BaCo2Ge2 (I4/mmm), (100) surface, 4.0 Å film by PBEsol → density of states within about 0.2 eV of the Fermi level 0.701 states/eV per atom, largest spin moment on one atom 0.501 μB
Sc$_{2}$Ni$_{2}$Si (C2/c, No. 15), (010) facet, 5.0 Å thick by r²SCAN → density of states within about 0.2 eV of the Fermi level 0.718 states/eV per atom
TaSnS$_{3}$Se (P3m1, No. 156), neutral S vacancy (VS) (site 2 of 3), supercell of 24 atoms by OFR2 (remark: doubtful) → density of states within about 0.4 eV of the Fermi level 0.307 states/eV per atom
TlCdCrCl6 (P312), neutral Cd-on-Cl antisite, 27-atom cell by PBEsol (remark: doubtful) → calculated widest gap near the Fermi level 0.501 eV
Y6Sb2As3Te (P-1), Mn substituting for Sb, 1 in 6 by PBEsol → lattice constant a 4.156 Å, lattice constant b 8.412 Å, lattice constant c 9.446 Å, change in volume per atom -0.625 %
CuF$_{3}$ (Im$\bar{3}$, No. 204), neutral F vacancy (VF), supercell of 32 atoms by r²SCAN → density of states within about 0.4 eV of the Fermi level 0.392 states/eV per atom
RuTlTeO$_{6}$ (P312, No. 149), (11$\bar{2}$0) facet, 10.5 Å thick by r²SCAN (remark: doubtful: the gap is so narrow that the bands may be crossed or inverted) → calculated smallest direct gap 0.036 eV
BaSrCa$_{4}$P$_{2}$Sb$_{2}$ (I4mm, No. 107) by HSE06 → calculated band gap 2.27 eV
4H(b)-TaSe$_{2}$, substitutional Sb on the Se site (SbSe) (site 2 of 2), site fraction 1/32 by r2SCAN+D3(BJ) (remark: doubtful: the cells may differ in a second way, such as a distortion that only some of them made, so their differences needn't come from the stated change) → substitution energy 2.23 eV
IrSn$_{2}$ (Fm$\bar{3}$m, No. 225), (311) facet, 7.7 Å thick by r2SCAN+SOC → work function 4.65 eV
Sc$_{2}$Ge (P4/nmm, No. 129), (001) facet, 14.8 Å thick by LDA (remark: doubtful: it includes the strain energy of another functional's geometry) → surface energy 1.09 J/m2
Ag$_{3}$AsS$_{4}$ (Pmn2$_{1}$, No. 31), (100) facet, 7.7 Å thick by HISS (remark: doubtful: it includes the strain energy of another functional's geometry) → surface energy 0.26 J/m2